DFT results

According to r²SCAN, BaSiH6 (R-3m, No. 166) has an electron mass (in the ab plane) of 0.29 m_e and an electron mass (along c) of 0.78 m_e.
At the r²SCAN level, KNa2CuH4 (I-4, No. 82) shows an electron mass (in the ab plane) of 0.80 m_e and an electron mass (along c) of 0.85 m_e.
According to r²SCAN, La3GdCu2O8 (P4mm, No. 99) has an electron mass (in the ab plane) of 0.52 m_e.
According to r²SCAN, Rb3CdB5O10 (P2_1/c, No. 14) has an electron mass (at 13° from c) of 0.56 m_e, an electron mass (at 13° from the normal to the bc plane) of 0.59 m_e and an electron mass (along b) of 0.64 m_e.
At the r2SCAN+rVV10 level, CsLi2TlBr6 (P1, No. 1) shows an electron mass (at 18° from [110]) of 0.43 m_e, an electron mass (at 2° from c) of 0.72 m_e and an electron mass (at 8° from [1−10]) of 4.4 m_e.
According to r²SCAN, MgAs2O6 (P-31m, No. 162) has an electron mass (in the ab plane) of 0.36 m_e and an electron mass (along c) of 0.51 m_e.
At the r2SCAN+rVV10 level, SrAg2MgCl6 (R3, No. 146) shows an electron mass (in the ab plane) of 0.39 m_e and an electron mass (along c) of 0.41 m_e.
According to r²SCAN, SrLaO2(O2) (Cm, No. 8) has an electron mass (at 18° from a) of 2.5 m_e, an electron mass (at 18° from the normal to the ab plane) of 4.6 m_e and an electron mass (along b) of 5.6 m_e.
At the r²SCAN level, KTl(SH)2 (I4/m, No. 87) shows an electron mass (in the ab plane) of 0.37 m_e and an electron mass (along c) of 0.26 m_e.
At the r2SCAN+rVV10 level, TiGeTe6 (C2/m, No. 12) shows an electron mass (along b) of 0.20 m_e, an electron mass (at 7° from c) of 0.23 m_e and an electron mass (at 7° from the normal to the bc plane) of 1.1 m_e.
According to r²SCAN, PuH2CP2O6 (C2/m, No. 12) has an electron mass (along a) of 14 m_e.
At the r2SCAN+rVV10 level, YInS3 (P21/m) shows an electron mass (along b) of 0.37 m_e, an electron mass (at 19° from a) of 0.91 m_e and an electron mass (at 19° from the normal to the ab plane) of 2.1 m_e.
At the r2SCAN+rVV10 level, Cs3TaTe2S2 (Fmm2, No. 42) shows an electron mass (along b) of 0.60 m_e, an electron mass (along a) of 1.3 m_e and an electron mass (along c) of 1.9 m_e.
According to r²SCAN, Sr2Ga2O5 (Pbca, No. 61) has an electron mass (along a) of 0.37 m_e, an electron mass (along c) of 0.37 m_e and an electron mass (along b) of 0.38 m_e.
According to r2SCAN+rVV10, CsCd2Zn2As3 (P4mm) has an electron mass (in the ab plane) of 0.15 m_e.
At the r2SCAN+U level, Ag6NiF8 (R-3) shows an electron mass (in the ab plane) of 0.49 m_e and an electron mass (along c) of 0.55 m_e.
According to r2SCAN+rVV10, C26H34N4O10 (P-1, No. 2) has an electron mass (at 4° from c) of 10 m_e and an electron mass (at 5° from the normal to the bc plane) of 16 m_e.
According to r2SCAN+rVV10, CaBiCuSe3 (P2_1/m, No. 11) has an electron mass (along b) of 0.17 m_e, an electron mass (along a) of 0.52 m_e and an electron mass (normal to the ab plane) of 7.5 m_e.
At the r2SCAN+rVV10 level, C6H15N3O9 (P21) shows an electron mass (at 2° from a) of 9.1 m_e.
According to r²SCAN, K2BaGeO4 (I-4, No. 82) has an electron mass (in the ab plane) of 0.46 m_e and an electron mass (along c) of 0.43 m_e.
According to r2SCAN+rVV10, W2MoTe4Se2 (P3m1, No. 156) has an electron mass (in the ab plane) of 0.45 m_e.
At the r²SCAN level, RbInO2 (R-3m) shows an electron mass (in the ab plane) of 0.29 m_e and an electron mass (along c) of 0.37 m_e.
At the r2SCAN+U+rVV10 level, Rb2MnHCl6 (I4/mmm, No. 139) shows an electron mass (in the ab plane) of 1.3 m_e.
At the r2SCAN+rVV10 level, CdMoPoO6 (P-42_1m, No. 113) shows an electron mass (in the ab plane) of 1.0 m_e and an electron mass (along c) of 7.6 m_e.